Computed values

## AlMo$_4$V$_5$ (space group C2/m, #12)
r²SCAN+rVV10 results
area-averaged γ of the equilibrium crystal shape (ECS): 3.041 J/m^2
ECS flatness: 1.01
elongation ratio of the Wulff shape: 1.03
sphericity (Wulff construction): 0.96
ΔE$_f$ (5 nm particle): 0.218 eV per atom

## Cu$_5$K$_2$Te$_5$ (space group Cmcm, #63)
r2SCAN results
area-averaged γ of the equilibrium crystal shape (ECS): 0.25 J/m^2
fraction of the Wulff shape covered by the predominant {hkl} family: 42 %
ECS flatness: 1.22
elongation ratio of the Wulff shape: 1.19
sphericity (Wulff construction): 0.87
ΔE$_f$ (5 nm particle): -0.382 eV per atom

## Nb$_2$Si (space group Pnma, #62)
r2SCAN results
area-averaged γ of the equilibrium crystal shape (ECS): 2.42 J/m^2
fraction of the Wulff shape covered by the predominant {hkl} family: 29 %
ECS flatness: 1.036
elongation ratio of the Wulff shape: 1.01
sphericity (Wulff construction): 0.95
ΔE$_f$ (5 nm particle): -0.330 eV per atom

## Fe8Ga (space group R-3)
r2SCAN results
area-averaged γ of the equilibrium crystal shape (ECS): 2.379 J/m^2
ECS flatness: 1
elongation ratio of the Wulff shape: 1.01
sphericity (Wulff construction): 0.97
ΔE$_f$ (5 nm particle): 0.155 eV per atom

## monoclinic HfO$_2$ (space group P2$_1$/c, #14)
r2SCAN results
area-averaged γ of the equilibrium crystal shape (ECS): 1.40 J/m^2
fraction of the Wulff shape covered by the predominant {hkl} family: 48 %
ECS flatness: 1.12
elongation ratio of the Wulff shape: 1.05
sphericity (Wulff construction): 0.893
ΔE$_f$ (5 nm particle): -3.666 eV per atom

## inverse perovskite InSc$_3$N
r2SCAN results
area-averaged γ of the equilibrium crystal shape (ECS): 1.60 J/m^2
fraction of the Wulff shape covered by the predominant {hkl} family: 60 %
ECS flatness: 1
elongation ratio of the Wulff shape: 1
sphericity (Wulff construction): 0.93
ΔE$_f$ (5 nm particle): -1.044 eV per atom

## Ag$_5$Pt (space group P$\bar{3}$m1, #164)
r2SCAN results
area-averaged γ of the equilibrium crystal shape (ECS): 1.04 J/m^2
ECS flatness: 1.07
elongation ratio of the Wulff shape: 1
sphericity (Wulff construction): 0.93
ΔE$_f$ (5 nm particle): 0.116 eV per atom

## La3B2N4 (space group Immm)
r²SCAN+rVV10 results
area-averaged γ of the equilibrium crystal shape (ECS): 1.43 J/m^2
fraction of the Wulff shape covered by the predominant {hkl} family: 40 %
ECS flatness: 1.06
elongation ratio of the Wulff shape: 1.2
sphericity (Wulff construction): 0.93
ΔE$_f$ (5 nm particle): -1.412 eV per atom

## ZnHg$_4$TeS$_4$ (space group I$\bar{4}$m2, #119), face: (1 1 10)
r²SCAN+rVV10 results
area-averaged γ of the equilibrium crystal shape (ECS): 0.33 J/m^2
fraction of the Wulff shape covered by the predominant {hkl} family: 51 %
ECS flatness: 1.39
elongation ratio of the Wulff shape: 1
sphericity (Wulff construction): 0.90
ΔE$_f$ (5 nm particle): -0.238 eV per atom

## β-AlNi
PBEsol results
area-averaged γ of the equilibrium crystal shape (ECS): 1.815 J/m^2
ECS flatness: 1
elongation ratio of the Wulff shape: 1
sphericity (Wulff construction): 0.91
ΔE$_f$ (5 nm particle): -0.495 eV per atom

## InPbO$_2$ (space group R$\bar{3}$m, #166), face: (0 0 1)
r2SCAN results
remark: with most of the surface rearranged
area-averaged γ of the equilibrium crystal shape (ECS): 0.50 J/m^2
fraction of the Wulff shape covered by the predominant {hkl} family: 79 %
ECS flatness: 1.35
elongation ratio of the Wulff shape: 1
sphericity (Wulff construction): 0.84
ΔE$_f$ (5 nm particle): -1.317 eV per atom

## ordered Hg$_{0.8}$Cd$_{0.2}$Se (space group I$\bar{4}$m2, #119)
LDA results
area-averaged γ of the equilibrium crystal shape (ECS): 0.32 J/m^2
fraction of the Wulff shape covered by the predominant {hkl} family: 41 %
ECS flatness: 1.21
elongation ratio of the Wulff shape: 1
sphericity (Wulff construction): 0.92
ΔE$_f$ (5 nm particle): -0.182 eV per atom

## SnAg$_2$Li$_6$ (space group P$\bar{3}$m1, #164)
r²SCAN+rVV10 results
area-averaged γ of the equilibrium crystal shape (ECS): 0.73 J/m^2
fraction of the Wulff shape covered by the predominant {hkl} family: 29 %
ECS flatness: 1.138
elongation ratio of the Wulff shape: 1
sphericity (Wulff construction): 0.96
ΔE$_f$ (5 nm particle): -0.156 eV per atom

## Ga$_2$Ir$_2$La (space group P4/nmm, #129), face: (0 0 1)
r2SCAN results
area-averaged γ of the equilibrium crystal shape (ECS): 1.41 J/m^2
fraction of the Wulff shape covered by the predominant {hkl} family: 46 %
ECS flatness: 1
elongation ratio of the Wulff shape: 1.02
sphericity (Wulff construction): 0.95
ΔE$_f$ (5 nm particle): -0.613 eV per atom

## BiScO4 (space group Cmmm)
r²SCAN+rVV10 results
area-averaged γ of the equilibrium crystal shape (ECS): 1.04 J/m^2
fraction of the Wulff shape covered by the predominant {hkl} family: 65 %
ECS flatness: 1.02
elongation ratio of the Wulff shape: 1.42
sphericity (Wulff construction): 0.864
ΔE$_f$ (5 nm particle): -2.089 eV per atom

## Zn$_5$Ba$_2$Ge$_3$ (space group P4mm, #99)
r²SCAN+rVV10 results
area-averaged γ of the equilibrium crystal shape (ECS): 0.92 J/m^2
fraction of the Wulff shape covered by the predominant {hkl} family: 38 %
ECS flatness: 1.104
elongation ratio of the Wulff shape: 1
sphericity (Wulff construction): 0.96
ΔE$_f$ (5 nm particle): -0.267 eV per atom

## ZnCu$_3$Mg$_2$ (space group P$\bar{3}$m1, #164)
r²SCAN+rVV10 results
area-averaged γ of the equilibrium crystal shape (ECS): 1.302 J/m^2
ECS flatness: 1.08
elongation ratio of the Wulff shape: 1
sphericity (Wulff construction): 0.94
ΔE$_f$ (5 nm particle): 0.087 eV per atom

## In$_5$Mg$_7$ (space group P4/mmm, #123)
r2SCAN results
area-averaged γ of the equilibrium crystal shape (ECS): 0.53 J/m^2
ECS flatness: 1
elongation ratio of the Wulff shape: 1.02
ΔE$_f$ (5 nm particle): -0.020 eV per atom

## In$_3$Ho$_4$ (space group I4/mmm, #139)
r²SCAN+rVV10 results
area-averaged γ of the equilibrium crystal shape (ECS): 1.20 J/m^2
ECS flatness: 1
elongation ratio of the Wulff shape: 1.01
sphericity (Wulff construction): 0.95
ΔE$_f$ (5 nm particle): -0.281 eV per atom

## Ga$_2$PdLu (space group Cmcm, #63)
PBEsol results
area-averaged γ of the equilibrium crystal shape (ECS): 1.497 J/m^2
fraction of the Wulff shape covered by the predominant {hkl} family: 33 %
ECS flatness: 1.03
elongation ratio of the Wulff shape: 1.04
sphericity (Wulff construction): 0.96
ΔE$_f$ (5 nm particle): -0.607 eV per atom

## rutile IrO$_2$
r²SCAN+rVV10 results
area-averaged γ of the equilibrium crystal shape (ECS): 2.25 J/m^2
fraction of the Wulff shape covered by the predominant {hkl} family: 44 %
ECS flatness: 1
elongation ratio of the Wulff shape: 1.02
sphericity (Wulff construction): 0.927
ΔE$_f$ (5 nm particle): -0.796 eV per atom

## Ti4BN2 (space group Cmcm)
r2SCAN results
area-averaged γ of the equilibrium crystal shape (ECS): 1.941 J/m^2
ECS flatness: 1.02
elongation ratio of the Wulff shape: 1.01
ΔE$_f$ (5 nm particle): -1.217 eV per atom

## Mn2Pd3 (space group Cmmm)
r2SCAN results
area-averaged γ of the equilibrium crystal shape (ECS): 1.655 J/m^2
ECS flatness: 1
elongation ratio of the Wulff shape: 1
sphericity (Wulff construction): 0.94
ΔE$_f$ (5 nm particle): -0.289 eV per atom

## NiAsO3 (space group P-31m)
r²SCAN+U results
area-averaged γ of the equilibrium crystal shape (ECS): 0.81 J/m^2
fraction of the Wulff shape covered by the predominant {hkl} family: 42 %
ECS flatness: 1.06
elongation ratio of the Wulff shape: 1
sphericity (Wulff construction): 0.91
ΔE$_f$ (5 nm particle): -1.223 eV per atom

## Fe$_2$LaGe$_2$ (space group I4/mmm, #139)
PBEsol results
area-averaged γ of the equilibrium crystal shape (ECS): 1.60 J/m^2
fraction of the Wulff shape covered by the predominant {hkl} family: 48 %
ECS flatness: 1.38
elongation ratio of the Wulff shape: 1
sphericity (Wulff construction): 0.93
ΔE$_f$ (5 nm particle): -0.281 eV per atom

## FeMn$_3$Ge$_2$ (space group Amm2, #38)
r2SCAN results
area-averaged γ of the equilibrium crystal shape (ECS): 1.185 J/m^2
fraction of the Wulff shape covered by the predominant {hkl} family: 26 %
ECS flatness: 1.06
elongation ratio of the Wulff shape: 1.04
sphericity (Wulff construction): 0.95
ΔE$_f$ (5 nm particle): 0.042 eV per atom

## CaZr2Ir2 (space group I4/mmm)
r2SCAN results
area-averaged γ of the equilibrium crystal shape (ECS): 1.255 J/m^2
fraction of the Wulff shape covered by the predominant {hkl} family: 32 %
ECS flatness: 1.06
elongation ratio of the Wulff shape: 1
sphericity (Wulff construction): 0.96
ΔE$_f$ (5 nm particle): -0.419 eV per atom

## MoScO$_4$ (space group P$\bar{1}$, #2)
r2SCAN results
area-averaged γ of the equilibrium crystal shape (ECS): 0.97 J/m^2
fraction of the Wulff shape covered by the predominant {hkl} family: 23 %
ECS flatness: 1.05
elongation ratio of the Wulff shape: 1.332
sphericity (Wulff construction): 0.89
ΔE$_f$ (5 nm particle): -2.715 eV per atom

## Zr$_2$ScSb (space group I$\bar{4}$, #82)
r²SCAN+rVV10 results
area-averaged γ of the equilibrium crystal shape (ECS): 1.54 J/m^2
fraction of the Wulff shape covered by the predominant {hkl} family: 30 %
ECS flatness: 1
elongation ratio of the Wulff shape: 1.06
sphericity (Wulff construction): 0.96
ΔE$_f$ (5 nm particle): -0.347 eV per atom

## Ga$_2$Ta (space group Cmmm, #65)
r2SCAN results
area-averaged γ of the equilibrium crystal shape (ECS): 1.07 J/m^2
fraction of the Wulff shape covered by the predominant {hkl} family: 86 %
ECS flatness: 1
elongation ratio of the Wulff shape: 1.01
sphericity (Wulff construction): 0.87
ΔE$_f$ (5 nm particle): -0.019 eV per atom

## ZrCs$_4$Te$_4$ (space group C2/c, #15)
r²SCAN+rVV10 results
area-averaged γ of the equilibrium crystal shape (ECS): 0.20 J/m^2
fraction of the Wulff shape covered by the predominant {hkl} family: 36 %
ECS flatness: 1.336
elongation ratio of the Wulff shape: 1.07
sphericity (Wulff construction): 0.88
ΔE$_f$ (5 nm particle): -1.205 eV per atom

## ScRuIn (space group P-62m)
r2SCAN results
remark: with most of the surface rearranged
area-averaged γ of the equilibrium crystal shape (ECS): 1.23 J/m^2
ECS flatness: 1.255
elongation ratio of the Wulff shape: 1
sphericity (Wulff construction): 0.93
ΔE$_f$ (5 nm particle): -0.214 eV per atom